Simulation summary

compound; symmetry; system; method; theoretical widest band gap in the vicinity of the Fermi level [eV]; theoretical HOMO-LUMO gap [eV]
monoclinic ordered Ga₀.₁₂₅Al₀.₈₇₅N; Cm; v_N⁰ (site 2 of 8), 32 atoms per supercell; DFT-HSE06; 2.679; 0.000